First-principles data

crystal & system & functional & remark & result \\
\hline
Sn in place of one Ni atom 0.3 Å below the Ni/Si-terminated NiSi(111) surface & axes b < a < c, Sn relaxes off the site & rev-vdW-DF2 & metastable, as the impurity lies lower away from the site & height of Sn relative to the top atomic plane of the clean surface 1.46 angstrom; off-center displacement of Sn 1.79 angstrom; Sn–Si nearest-neighbour distance 2.77 angstrom; Sn–Ni nearest-neighbour distance 2.99 angstrom; Sn Bader charge 0.34 e; maximum host-atom displacement 0.43 angstrom \\
substitutional Sn at a lattice site 2.2 Å below the stepped Ir(211) surface & - & rev-vdW-DF2 & - & height of Sn relative to the top atomic plane of the clean surface -2.24 angstrom; off-center displacement of Sn 0.01 angstrom; Sn–Ir nearest-neighbour distance 2.68 angstrom; Sn Bader charge 1.10 e; maximum host-atom displacement 0.08 angstrom \\
Sn in place of one W atom 1.5 Å below the W(100) surface & - & rev-vdW-DF2 & - & height of Sn relative to the top atomic plane of the clean surface -0.92 angstrom; off-center displacement of Sn 0.56 angstrom; Sn–W nearest-neighbour distance 2.94 angstrom; Sn Bader charge -0.12 e; maximum host-atom displacement 0.77 angstrom \\
single Sn_Al defect 4.0 Å beneath the Al-terminated Al$_3$Ti(110) surface & - & rev-vdW-DF2 & - & height of Sn relative to the top atomic plane of the clean surface -3.92 angstrom; off-center displacement of Sn 0.04 angstrom; Sn–Ti nearest-neighbour distance 2.74 angstrom; Sn–Al nearest-neighbour distance 2.92 angstrom; Sn Bader charge -0.99 e; maximum host-atom displacement 0.09 angstrom \\
single Sn_Al defect in the first atomic layer of NiAl(110) (Al/Ni termination) & - & rev-vdW-DF2 & - & height of Sn relative to the top atomic plane of the clean surface 0.45 angstrom; off-center displacement of Sn 0.45 angstrom; Sn–Ni nearest-neighbour distance 2.61 angstrom; Sn–Al nearest-neighbour distance 2.96 angstrom; Sn Bader charge 0.18 e; maximum host-atom displacement 0.06 angstrom \\
Sn_Ir defect 4.4 Å beneath the Al/Ir-terminated (110) surface of IrAl & - & rev-vdW-DF2 & - & height of Sn relative to the top atomic plane of the clean surface -4.27 angstrom; off-center displacement of Sn 0.16 angstrom; Sn–Al nearest-neighbour distance 2.76 angstrom; Sn–Ir nearest-neighbour distance 2.88 angstrom; Sn Bader charge -0.03 e; maximum host-atom displacement 0.26 angstrom \\